DFT results

## tetragonal SmMoRuSi₂(112) [I-4m2]
GGA-PBEsol results
vacuum work function: 4.2 eV

## orthorhombic CoPd(041) [Cmcm]
r²SCAN results
vacuum work function: 4.7 eV

## tetragonal Ni₁₂Al₁₁Si(203) [P4/mmm], no spin
r²SCAN results
vacuum work function: 4.8 eV

## rhombohedral ScNiBe₂(0001) [R-3m], no spin
r²SCAN results
vacuum work function: 2.9 eV

## MnCo8 [I4/mmm], (301) surface
r²SCAN results
vacuum work function: 4.9 eV

## ScNi5 [P6/mmm], (20-21) surface
r²SCAN results
vacuum work function: 4.2 eV

## monoclinic Fe₃Co₄(11-1) [C2/m]
r²SCAN results
vacuum work function: 4.1 eV

## Ti4O [Cmce], (131) surface
GGA-PBEsol results
vacuum work function: 3.5 eV